Simulation summary

Formula  Case  Method  Remark  Result
zinc blende SiC  lithium on the silicon site (LiSi), defect charge -1, spin moment 2 μ_B, concentration 1·10²⁰ cm⁻³, neglecting scattering by free electrons and holes  PBEsol (partly with r²SCAN force constants) + T-matrix and Boltzmann transport  the same calculation in r2SCAN missed its lab check on dopants that give free carriers; the defect's scattering is probably a little low; leaves out scattering by the defect's spin or reorientation; rough, as its electronic state depends on the k-points; sensitive to a small gap between the defect's levels  mean phonon scattering rate at 2 THz due solely to defect-induced IFC changes 0.60 ns⁻¹; mean phonon scattering rate at 3 THz due solely to defect-induced IFC changes 3.6 ns⁻¹; mean phonon scattering rate at 4 THz due solely to defect-induced IFC changes 22 ns⁻¹; mean phonon scattering rate at 6 THz due solely to defect-induced IFC changes 160 ns⁻¹; mean phonon scattering rate at 8 THz due solely to defect-induced IFC changes 130 ns⁻¹; mean phonon scattering rate at 12 THz due solely to defect-induced IFC changes 130 ns⁻¹
wurtzite ZnO  carbon on the oxygen site (CO), 1E20 defects/cm3 of charge +4, C shifted off its lattice site (interstitial-like, adjacent vacancy), phonon scattering by carriers not included  r²SCAN + T-matrix and Boltzmann transport  this method missed its lab check on dopants that give free carriers; the defect's scattering is probably a little low; rough, as an atom is too loosely held to be harmonic  mean phonon scattering rate at 1.5 THz due solely to defect-induced IFC changes 99 ns⁻¹; mean phonon scattering rate at 2 THz due solely to defect-induced IFC changes 150 ns⁻¹; mean phonon scattering rate at 3 THz due solely to defect-induced IFC changes 160 ns⁻¹; mean phonon scattering rate at 4 THz due solely to defect-induced IFC changes 150 ns⁻¹